{"formula": "Cs3TlSe3", "sg": "C2/m", "xc": "r2SCAN+rVV10", "mean electron effective mass [m_e]": 0.39}
{"formula": "K₂Pb₃Br₈", "sg": "C2/m", "xc": "r2SCAN+rVV10", "hole mass (at 6° from a) [m_e]": 2.2, "hole mass (along b) [m_e]": 2.5, "hole mass (at 6° from the normal to the ab plane) [m_e]": 4.2}
{"formula": "Cu₃Fe₂(SeO₃)₆", "sg": "P2₁/c", "xc": "r2SCAN+U", "field gradient Vzz (Fe) [×10²¹ V/m²]": 2.53, "field gradient's asymmetry (Fe)": 0.27}
{"formula": "Ni₂₀Ga₃B₆", "sg": "Fm3̄m", "xc": "r²SCAN", "interband ε2 (3 eV)": 13, "interband ε2 (5 eV)": 6.9}
{"formula": "MnNbMoO₆", "sg": "P4₂nm", "xc": "r2SCAN+U", "mean Bader charge (Mn) [e]": 1.64, "mean Bader charge (Nb) [e]": 2.88, "mean Bader charge (Mo) [e]": 2.66, "mean Bader charge (O) [e]": -1.20}
{"formula": "LaScAl₆", "sg": "P6̄m2", "xc": "r²SCAN", "states at the Fermi level [per eV per atom]": 0.38}
{"formula": "Mg₅In", "sg": "Cm", "xc": "r²SCAN", "states at the Fermi level per eV per atom of its element (In 5s)": 0.11, "states at the Fermi level per eV per atom of its element (In 5p)": 0.39}
{"formula": "Sr₂AmMoO₆", "sg": "P2₁/c", "xc": "r2SCAN+U", "energy above hull [meV/atom]": 34, "density [g/cm³]": 7.05, "formation energy with spin-orbit coupling [eV/atom]": -2.910}